Calculated properties

Compound & Case & Method & Remark & Continuum solvation part of the Gibbs energy barrier at 25 °C [kJ/mol] & Zero-point part of the Gibbs energy barrier at 25 °C [kJ/mol] & Thermal enthalpy part of the Gibbs energy barrier at 25 °C [kJ/mol] & Entropic (-TΔS) part of the Gibbs energy barrier at 25 °C [kJ/mol] \\
\hline
breaking of the Al-O bond in a cluster model of Al2O3, Al(OH)2(H2O)-OAl(OH)2(H2O), on reaction with H3PO4 in the aqueous phase & 3 further explicit waters, etchant at 1 mol/L, a path on which the metal first binds the new group & ωB97M-V/SMD//B3LYP-D4 & this method missed its lab check; the metal has fewer neighbors than in many solids, so may react far more easily than its film; the metal may hold too few waters; ωB97M-V's barriers on metals are below measured ones; forms with a further bridge, which can be much lower, were left out & -26.1 & -7.4 & -1.7 & 1.9 \\